Y2C(0001) (R-3m) contact on RhF3(0001) (R-3c) | r2SCAN+rVV10 with HSE06 band edges (remark: this method failed a lab check: a barrier's change between two metals on one substrate) | electron Schottky barrier 1.18 eV | hole Schottky barrier 2.02 eV
Nb3Te4(10-10) (P63/m) contact on InSb(110) (F-43m) | r2SCAN+rVV10 with HSE06 band edges (remark: this method failed a lab check: a barrier's change between two metals on one substrate) | electron Schottky barrier -0.0999 eV | hole Schottky barrier 0.189 eV
Im-3m W(110) on R-3m CaCN2(01-12) | r2SCAN+rVV10 with HSE06 band edges (remark: this method failed a lab check: a barrier's change between two metals on one substrate) | electron Schottky barrier 1.72 eV | hole Schottky barrier 3.14 eV
TiH2(101) (I4/mmm) contact on AgYTe2(101) (P-421m) | r2SCAN+rVV10 with HSE06 band edges (remark: this method failed a lab check: a barrier's change between two metals on one substrate) | electron Schottky barrier 0.463 eV | hole Schottky barrier 0.974 eV
ScNi2(111) (Fd-3m) contact on SnWO4(010) (Pnna) | r2SCAN+rVV10 with HSE06 band edges (remark: this method failed a lab check: a barrier's change between two metals on one substrate) | electron Schottky barrier -0.00790 eV | hole Schottky barrier 1.79 eV
ZrTe2/ML SnO | r2SCAN+rVV10 with HSE06 band edges (remark: this method failed a lab check: a barrier's change between two contacts, against spectra) | electron Schottky barrier 2.67 eV | hole Schottky barrier 1.32 eV
HoRh(100) (Pm-3m) contact on SiB3(010) (Imma) | r2SCAN+rVV10 with HSE06 band edges (remark: this method failed a lab check: a barrier's change between two metals on one substrate; 4f levels left out) | electron Schottky barrier 0.596 eV | hole Schottky barrier 1.59 eV
C(0001) (P63/mmc) contact on Si(111) (Fd-3m) | r2SCAN+rVV10 with HSE06 band edges (remark: this method failed a lab check: a barrier's change between two metals on one substrate) | electron Schottky barrier 0.324 eV | hole Schottky barrier 0.792 eV; vs lab value: C on Si: Schottky barrier for electrons 0.54 eV (n-type Si, graphite contact, approximate), Schottky barrier for holes 0.45 eV (298 K, mechanically exfoliated graphene contact, p-type Si, approximate)
Cu(100) (Fm-3m) contact on LaCuO2(01-12) (R-3m), lattice match 2 | r2SCAN+rVV10 with HSE06 band edges (remark: this method failed a lab check: a barrier's change between two metals on one substrate) | electron Schottky barrier 1.35 eV | hole Schottky barrier 2.47 eV
Nb3Pt(100) (Pm-3n) contact on TeO2(100) (P41212) | r2SCAN+rVV10 with HSE06 band edges (remark: this method failed a lab check: a barrier's change between two metals on one substrate) | electron Schottky barrier 1.21 eV | hole Schottky barrier 2.91 eV
C2/m NbSb2(20-1) on Pnma YAlO3(001) | r2SCAN+rVV10 with HSE06 band edges (remark: this method failed a lab check: a barrier's change between two metals on one substrate) | electron Schottky barrier 3.37 eV | hole Schottky barrier 3.99 eV
Fm-3m CoSi2(111) on C2/c BiVO4(110) | r2SCAN+rVV10 with HSE06 band edges (remark: this method failed a lab check: a barrier's change between two metals on one substrate) | electron Schottky barrier 0.789 eV | hole Schottky barrier 2.35 eV